Simulation summary

DFT-PBE gives monoclinic PtNi3Si4 (No. 6) (+1.2% (010) biaxial strain) a volume of 13.2 Å3/atom. DFT-PBEsol gives tetragonal ordered Sn0.5Ge0.5N (No. 122) an average DOS within approximately ±0.2 eV of the Fermi level of 0.028 states/eV per atom. PET-OMat-S (machine-learned potential) gives GaAlN2 (P3m1) (-1% biaxial strain in the (0001) plane) (remark: without LO-TO splitting) a maximum zone-center phonon frequency (no LO-TO splitting) of 696 cm^-1. DFT-PBEsol gives Ni3Cd3AlAs (Pmm2) a unit cell dimension a of 3.569 Å, a b-axis length of 8.296 Å, a unit cell dimension c of 4.136 Å, a theoretical density of 8.342 g/cm^3, a nearest-neighbor distance averaged over all atoms of 2.578 Å and a smallest first-neighbour distance of nickel of 2.504 Å. DFT (LDA) predicts that trigonal TiNbAlC (No. 164) (under uniaxial strain of +2.4% in the [1-100] direction, other dimensions fixed) (remark: doubtful: the k-mesh, or the interpolation on it, may be too coarse) has an average DOS within approximately ±0.2 eV of the Fermi level of 0.310 states/eV per atom. DFT (LDA) predicts that monoclinic Zn2Sn2S3Se (No. 6) (remark: doubtful) has an average DOS within approximately ±0.2 eV of the Fermi level of 0.097 states/eV per atom. DFT-PBEsol gives LiMnO2 (Pmmn) (+1.5% biaxial strain in the (010) plane) a magnetization M of 0.00 Bohr magnetons per atom. DFT-PBE gives monoclinic CoNi3Ge2Si2 (No. 6) a volume of 12.8 Å3/atom.